First-principles data

Sc4GaN5 (#71) by PET-OMAD-S (machine-learned potential) -> bulk modulus 196 GPa
NiAs-type MgSe (#194) by SOGGA11-X -> computed smallest direct gap 5.218 eV [lab value: MgSe (zinc blende, F-43m): band gap 4.05 eV (300 K)]
ZrMo2SiC4 (P3m1), -0.5% biaxial strain in the (10-10) plane by DFT (r2SCAN) -> volume 12.8 Å³ per atom
SrGeS2 (#166) by DFT-PBEsol -> elastic Debye temperature 349.9 K
Cs2NaHgF6 (#225), pressure: 4 GPa by optPBE-vdW -> volume 17.4 Å³ per atom
TiRu3 (#221) by HISS+SOC -> lowest optical phonon at the zone centre (negative if imaginary) 112.5 cm⁻¹
Y2CdCu (P4/mmm) by hybrid DFT (HSE06) -> density of states within about 0.2 eV of the Fermi level 0.538 states/eV per atom, mean Fermi velocity 3.760 10⁵ m/s, shear modulus (Hill average) 32.58 GPa, Young's modulus (Hill average) 83.09 GPa, elastic constant C11 110.3 GPa, elastic constant C12 26.18 GPa
PdAl (#198), +2% (001) biaxial strain by vdW-DF-cx -> volume 14.7 Å³ per atom
CsRbZn2I6 (#8) by DFT (LDA) (remark: doubtful: it relaxed to a cell whose proportions differ from the given one's by over 8%) -> formation energy -1.32 eV per atom
TlAsSe2 (#160), at the lattice parameters of TlAsTe2 by hybrid DFT (HSE06) -> lowest optical phonon at the zone centre (negative if imaginary) -97.51 cm⁻¹
Ta2NbV3 (#166) by DFT-PBEsol -> longitudinal speed of sound in a polycrystal 5.102 km/s, transverse speed of sound in a polycrystal 2.305 km/s, elastic Debye temperature 310.6 K
CuAu2Zn3 (#123) by r²SCAN+rVV10 -> formation energy -0.18 eV per atom
Ti3Te (#223) by SCAN+rVV10 -> formation energy -0.42 eV per atom
La2FeZnO6 (#148) by DFT (r2SCAN) (remark: doubtful) -> lowest optical phonon at the zone centre (negative if imaginary) -54.83 cm⁻¹
HfZrInAl (#99) by hybrid DFT (HSE06) -> volume 20.3 Å³ per atom
SiPtO4 (#10) by DFT-PBEsol -> transverse speed of sound in a polycrystal 3.789 km/s, elastic Debye temperature 598.8 K
Mg2TeS (#8) by DFT (LDA) (remark: doubtful: it includes the strain energy of another functional's geometry) -> energy of mixing from MgTe and MgS in the F-43m structure 29.59 meV/atom
Ni2AgCuIn2 (P3m1), -3% biaxial strain in the (11-20) plane by hybrid DFT (HSE06) -> computed band gap 0.00 eV
BeCd4Se3Te2 (#44), pressure: 1 GPa by hybrid DFT (HSE06) (remark: without LO-TO splitting) -> highest zone-center phonon frequency 451 cm⁻¹
TiMo2V (#216) by HSE12s -> density of states within about 0.2 eV of the Fermi level 1.126 states/eV per atom, mean Fermi velocity 4.961 10⁵ m/s
AlAsO4 (#4) by DFT (r2SCAN) -> formation energy -2.15 eV per atom [lab value: AlAsO4 (P3121): formation enthalpy -1431.1 kJ/mol (298.15 K)]
SnHg2TeSSe (#4), pressure: 3 GPa by DFT-PBEsol -> density 8.939 g/cm³, mean distance to the nearest neighbour 2.694 Å, shortest distance from S to its first shell of neighbours 2.580 Å, longest distance from S to its first shell of neighbours 2.865 Å, change in volume -22.07 %
Nb6CN5 (#155) by hybrid DFT (HSE06) -> computed band gap 0.00 eV
CuAgZn2 (#225) by revTPSS -> volume 13.6 Å³ per atom